{"compound": "clean W(110)", "system": "reaction [C5H7O2]* + Mo(NtBu)2(NMe2)2 → NMe2* + [C5H7O2]Mo(NtBu)2(NMe2)* (Mo(NtBu)2(NMe2)2 = bis(tert-butylimido)bis(dimethylamido)molybdenum) at a full inhibitor layer of acetylacetone (enol) (bound by Hacac → C5H7O2* + ½ H2; 2.7 per nm²), 1.48 nm² periodic slab model", "method": "rev-vdW-DF2//r²SCAN+rVV10", "remark": "not checked against measurements; a higher saddle may lie on the way", "ETS relative to the separated reactants [eV]": 3.27, "activation barrier from the adsorbed state [eV]": 4.00}
{"compound": "bare Ru(0001)", "system": "reaction Hf(NMe2)4 → C8H23HfN4* + H* (by C-H scission; Hf(NMe2)4 = tetrakis(dimethylamido)hafnium) at a full inhibitor layer of chlorotrimethylsilane (bound by SiMe3Cl → SiC3H8Cl* + ½ H2; 1.9 per nm²), less one molecule per cell,, 1.57 nm² cell", "method": "rev-vdW-DF2//r²SCAN+rVV10", "remark": "not checked against measurements; the inhibitors move aside, over an unknown barrier; the reference layer relaxed to a lower form", "ETS relative to the separated reactants [eV]": -1.35, "activation barrier from the adsorbed state [eV]": 0.35, "TS energy on the inhibited surface relative to that on the uninhibited surface, each at its best site [eV]": 1.48, "energy of the adsorbed products relative to the separated reactants [eV]": -2.08}
{"compound": "NH2/NH-terminated amorphous Si3N4 (4.3 NH2/nm², 4.3 NH/nm²)", "system": "reaction [C5H7O2]* + Hf(MeCp)2Me(OMe) → Me* + [C5H7O2]Hf(MeCp)2(OMe) (Hf(MeCp)2Me(OMe) = methoxo(methyl)bis(methylcyclopentadienyl)hafnium) at a full inhibitor layer of acetylacetone (enol) (bound by Hacac + NH2* → C5H7O2* + NH3; 3.4 per nm²), less one molecule per cell,, 1.16 nm² periodic slab model", "method": "r²SCAN+rVV10", "remark": "not checked against measurements; a higher saddle may lie on the way; an unconfirmed saddle; its edge-sharing tetrahedra may be unusually reactive; one patch of a glass that a learned potential made; the slab has a lower form", "ETS relative to the separated reactants [eV]": 2.49, "activation barrier from the adsorbed state [eV]": 3.40}
{"compound": "amorphous HfO2 with 6.7 OH/nm²", "system": "reaction O-[C3H9Si]* + HfI4 → O-HfI3* + [C3H9Si]I at a full inhibitor layer of (dimethylamino)trimethylsilane (bound by SiMe3(NMe2) + H* → SiC3H9* + C2H7N; 2.5 per nm²), less one molecule per cell,, 1.19 nm² periodic slab model", "method": "r²SCAN+rVV10", "remark": "not checked against measurements; one patch of a glass that a learned potential made", "ETS relative to the separated reactants [eV]": 0.07, "activation barrier from the adsorbed state [eV]": 1.45, "energy of the adsorbed products relative to the separated reactants [eV]": -1.03, "overall reaction energy, separated reactants to separated products [eV]": -0.62}
{"compound": "amorphous SiCN:H dielectric whose H atomic fraction is 39% (represented by Si36N22C28H54)", "system": "reaction Si-H + HF → Si-F + H2 of one molecule with one Si-H bond, at one 1.5 Å bond picked for a low product, with the attacked Si bonded to 1 H, 2 N and 1 C, and the leaving H to 1 Si", "method": "r²SCAN on r²SCAN+rVV10 geometries", "remark": "barely checked against measurements; the glass is a bond-switching model; probably about 0.2 eV too low, to judge by coupled cluster on molecules", "E(TS) − E(free molecule) − E(empty glass) [eV]": 1.12, "activation energy Ea from the lowest-energy pre-reaction state at the bond [eV]": 1.42}
{"compound": "clean Cu(111)", "system": "reaction RuO4 → RuO3* + O* at a full inhibitor layer of acetylacetone (enol) (bound by Hacac → C5H7O2* + ½ H2; 2.7 per nm²), 1.48 nm² periodic slab model", "method": "rev-vdW-DF2//r²SCAN+rVV10", "remark": "not checked against measurements; the inhibitors move aside, over an unknown barrier", "ETS relative to the separated reactants [eV]": -2.26, "activation barrier from the adsorbed state [eV]": 0.69, "TS energy on the inhibited surface relative to that on the uninhibited surface, each at its best site [eV]": -0.47, "energy of the adsorbed products relative to the separated reactants [eV]": -2.37}
{"compound": "amorphous SiO2 with 4.1 OH/nm²", "system": "reaction O-[C3H9Si]* + AlMe2(OiPr) → O-AlMe(OiPr)* + [C3H9Si]Me (AlMe2(OiPr) = isopropoxodimethylaluminium) at a full inhibitor layer of (dimethylamino)trimethylsilane (bound by SiMe3(NMe2) + H* → SiC3H9* + C2H7N; 2.8 per nm²), 1.45 nm² periodic slab model", "method": "ωB97M-V//r²SCAN+rVV10", "remark": "not checked against measurements; one patch of a glass that a learned potential made; the slab has a lower form", "ETS relative to the separated reactants [eV]": 0.86, "activation barrier from the adsorbed state [eV]": 1.60, "energy of the adsorbed products relative to the separated reactants [eV]": -1.04, "overall reaction energy, separated reactants to separated products [eV]": -0.49}
{"compound": "OSG (SiCOH) with two methyl groups per three Si atoms (modeled as Si27C18O45H54)", "system": "reaction Si-CH3 + H2S → Si-SH + CH4 of one molecule with one Si-CH3 bond, representative scissile bond of 1.83 Å, attacked Si center bearing 3 O and 1 C, departing C bearing 3 H and 1 Si, angled 109°, 110° and 113° from that bond", "method": "rev-vdW-DF2 on r²SCAN+rVV10 geometries", "remark": "barely checked against measurements; the glass is a bond-switching model; other bonds change too; probably about 0.2 eV too low, to judge by coupled cluster on molecules", "E(TS) − E(free molecule) − E(empty glass) [eV]": 2.17, "activation energy Ea from the lowest-energy pre-reaction state at the bond [eV]": 2.52}
{"compound": "amorphous Al2O3 with 7.2 OH/nm²", "system": "reaction O-H* + Hf(NMe2)4 → O-Hf(NMe2)3* + HNMe2 (Hf(NMe2)4 = tetrakis(dimethylamido)hafnium) at a full inhibitor layer of acetylacetone (enol) (bound by Hacac + OH* → C5H7O2* + H2O; 3.6 per nm²), 1.11 nm² periodic slab model", "method": "HSE06-D3(BJ)//r²SCAN+rVV10", "remark": "not checked against measurements; from a constrained structure, not a true saddle; one patch of a glass that a learned potential made; the slab has a lower form", "ETS relative to the separated reactants [eV]": 1.27, "activation barrier from the adsorbed state [eV]": 2.01}
{"compound": "amorphous MoO3 with an OH density of 4.1 nm⁻², as a model of native Mo oxide", "system": "reaction O-H* + HfI4 → O-HfI3* + HI, 1.46 nm² periodic slab model", "method": "rev-vdW-DF2//r²SCAN+rVV10", "remark": "r2SCAN+rVV10 missed its lab check on barriers; one patch of a glass that a learned potential made", "ETS relative to the separated reactants [eV]": -0.61}
{"compound": "clean Mo(110)", "system": "reaction HfCl4 → HfCl3* + Cl* at a full inhibitor layer of pyridine (bound by pyridine → C5H4N* + ½ H2; 4.6 per nm²), less one molecule per cell,, 1.54 nm² periodic slab model", "method": "optB88-vdW//r²SCAN+rVV10", "remark": "not checked against measurements; an unconfirmed saddle; the inhibitors move aside, over an unknown barrier", "ETS relative to the separated reactants [eV]": -0.80, "activation barrier from the adsorbed state [eV]": 0.54, "TS energy on the inhibited surface relative to that on the uninhibited surface, each at its best site [eV]": 1.96}
{"compound": "a-SiC:H with 42 at.% H (modeled as Si40C44H60)", "system": "reaction Si-Si + H2 → Si-H + H-Si of one molecule with one Si-Si bond, at one 2.49 Å bond picked for a low product, with the attacked Si bonded to 3 C and 1 Si, and the leaving Si to 1 H, 2 C and 1 Si at angles of 96°, 107° and 119° to the bond", "method": "r²SCAN+rVV10", "remark": "barely checked against measurements; the glass is a bond-switching model; other bonds change too; probably about 0.2 eV too low, to judge by coupled cluster on molecules", "E(TS) − E(free molecule) − E(empty glass) [eV]": 1.94, "activation energy Ea from the lowest-energy pre-reaction state at the bond [eV]": 0.79}